When Sr4NiPtZn2N2 (No. 139) is calculated with PET-OMat-S (machine-learned potential), the enthalpy of formation is -0.44 eV/atom.
When Sc3RhGa2 (No. 123) is calculated with PET-OMat-S (machine-learned potential) (remark: doubtful: it relaxed to a cell whose proportions differ from the given one's by over 8%), the enthalpy of formation is -0.73 eV/atom.
When SrPdO3 (No. 182) is calculated with SCAN+rVV10, the enthalpy of formation is -1.76 eV/atom.
When Hf3Zr (No. 221) is calculated with rSCAN (remark: doubtful: it includes the strain energy of another functional's geometry), the enthalpy of formation is 0.08 eV/atom.
We ran DFT (PBEsol) on Er4Au3Li (No. 123) (remark: not the ground state) and found that its enthalpy of formation is -0.67 eV/atom.
When Cd2Zn3STe4 (No. 160) is calculated with DFT (r2SCAN), the enthalpy of formation is -0.56 eV/atom.
When Sn7S2SeTe4 (No. 160) is calculated with DFT (PBEsol), the enthalpy of formation is -0.35 eV/atom.
We ran DFT (PBEsol) on Rb3La3S3Te2Se (No. 8) and found that its enthalpy of formation is -1.72 eV/atom.
We ran DFT (PBEsol) on LiTiNO (No. 187) and found that its enthalpy of formation is -2.02 eV/atom.
When LaCeY6Ag4 (No. 139) is calculated with DFT (PBEsol), the enthalpy of formation is -0.18 eV/atom.
We ran vdW-DF-C09 on ScPdP (No. 189) and found that its enthalpy of formation is -1.32 eV/atom.
When NaAgCdSnO4 (I-4) is calculated with DFT (r2SCAN), the enthalpy of formation is -1.24 eV/atom.